[r2SCAN+rVV10] Ag₂WS₄ [I4̄2m]: lattice parameter along the a axis = 5.910 Å, c-axis lattice parameter = 9.601 Å, density ρ = 5.227 g/cc, average nearest-neighbour interatomic distance = 2.318 Å, shortest S–X distance (X in the first shell) = 2.237 Å, maximum distance from S to its first-shell neighbors = 2.520 Å